Calculated properties

* interstitial Ga atom in organosilicate glass (SiCOH) with 25% CH<sub>2</sub> bridges, charge 0, mean over cells' lowest sites: DD-PBE0 on r2SCAN geometries (remark: not checked against measurements; the glass is a bond-switching model) solution energy relative to a free Ga atom -0.15 eV
* an extra W atom in amorphous Ti35Al15N50, relaxed from the largest voids, mean over sites: DFT-r2SCAN (remark: not checked against measurements; a learned potential made the glass) incorporation energy with respect to bulk W 1.97 eV
* an extra Cu atom in amorphous Ga2O3, charge +2, Fermi level at mid-gap, mean over cells' lowest sites: PBEsol on r2SCAN geometries (remark: not checked against measurements; a learned potential made the glass; the glass settled further in some cells) incorporation energy with respect to bulk Cu -0.53 eV, solution energy relative to a free Cu atom -4.60 eV
* Al atom dissolved interstitially in amorphous La<sub>2</sub>Si<sub>2</sub>O<sub>7</sub>, charge +1, Fermi level at mid-gap, mean over cells' lowest sites: HSE06 on r2SCAN geometries (remark: not checked against measurements; a learned potential made the glass) solution energy relative to a free Al atom -4.13 eV
* trigonal Nb<sub>2</sub>N [P-31m], H trapped at a vacancy of Nb, H next to 3 Nb and 1 N, including the vacancy's formation, H taken from H2 gas, removed Nb referred to the pure element: r2SCAN+rVV10 on rescaled r2SCAN geometries (remark: not checked against measurements) E<sub>sol</sub> (no ZPE) 2.57 eV, ΔE<sub>sol</sub> (with r2SCAN ZPE correction) 2.62 eV
* Cu atom dissolved interstitially in amorphous Zn<sub>2</sub>SiO<sub>4</sub>, charge +2, Fermi level at mid-gap, mean over cells' lowest sites: DFT-r2SCAN (remark: not checked against measurements; a learned potential made the glass) incorporation energy with respect to bulk Cu 0.64 eV, solution energy relative to a free Cu atom -3.26 eV
* amorphous SiO2 of low density, one HCl molecule, at one cell's lowest site, centred 3.22 Å from the nearest atom of the undisturbed glass, closest contact H to O 1.97 Å: r2SCAN+rVV10 (remark: not checked against measurements; the glass is a bond-switching model) solution energy E<sub>sol</sub> (gas-phase reference, negative = bound) -0.45 eV, E<sub>sol</sub>(with ZPE) − E<sub>sol</sub>(without ZPE) 0.05 eV
* phosphosilicate glass with one P to eight Si (modelled as Si32P4O74), one Ne atom, at one cell's lowest site, centred 2.96 Å from the nearest atom of the undisturbed glass, closest contact Ne to O 2.97 Å: r2SCAN+rVV10 (remark: not checked against measurements; the glass is a bond-switching model) solution energy E<sub>sol</sub> (gas-phase reference, negative = bound) -0.16 eV, E<sub>sol</sub>(with ZPE) − E<sub>sol</sub>(without ZPE) 0.01 eV
* non-crystalline Ta<sub>2</sub>O<sub>5</sub>, one H2O molecule, at one cell's lowest site, centred 2.3 Å from the nearest atom of the undisturbed glass, closest contact H to O 1.75 Å: r2SCAN+rVV10 (remark: not checked against measurements; a learned potential made the glass; for the intact gas, which may also react with the glass) solution energy E<sub>sol</sub> (gas-phase reference, negative = bound) -1.22 eV, E<sub>sol</sub>(with ZPE) − E<sub>sol</sub>(without ZPE) 0.13 eV
* cubic RuAl [Pm-3m], substitutional magnesium impurity at the aluminum site, rich limits set by the pure elements or spontaneous vacancies, ignoring other compounds: DFT-r2SCAN (remark: not checked against measurements) dissolution energy of Mg from bulk Mg (Ru-rich) 0.52 eV, dissolution energy of Mg from bulk Mg (Al-rich) 1.94 eV
* hexagonal WC [P-6m2], ruthenium interstitial: PBEsol on r2SCAN geometries (remark: not checked against measurements) E<sub>sol</sub>(Ru) vs. bulk Ru 10.99 eV
* cubic Ir [Fm-3m], O trapped at a vacancy, O next to 3 Ir, including the vacancy's formation, O taken from O2 gas: PBEsol on rescaled r2SCAN geometries (remark: not checked against measurements) E<sub>sol</sub> (no ZPE) 1.97 eV, ΔE<sub>sol</sub> (with r2SCAN ZPE correction) 2.02 eV